When Ga-site Mg with added H close to the a-HfO2/a-InGa3Zn2O8 interface (depth in a-InGa3Zn2O8 = 2.9 Å, relative to interface 1) is calculated with HSE06 (remark: one site in one model; a metastable level; its depth differs with its charge; this method missed its lab check), the transition level above valence band of amorphous InGa3Zn2O8 (+1/0) is 1.05 eV.